Calculated properties

Formula, Symmetry, Case, Theory, "Nearest-neighbour distance dNN of Si (neighbour: In), charge 0 [angstrom]", off-center displacement of Si (charge state 0) [angstrom]
cubic In4AsP3, P-43m, "substitutional Si impurity at the P site, alloy with an ordered atomic arrangement", DD-RSH-CAM, 2.56, 0.07